| Compound | System | Method | Remark | Core-level Hf 4f7/2 binding-energy shift (relative to the substrate's own line) [eV] |
|---|---|---|---|---|
| bare amorphous HfO2 | surface Hf atom (bonded to 6 O; 2.1 Å below the surface's top heavy atom) | HSE06 ΔSCF on r²SCAN+rVV10 geometries | its lab check passed, but had no case like this; one small patch, and a learned potential made the glass; less sure for a transition metal in a compound | 0.39 |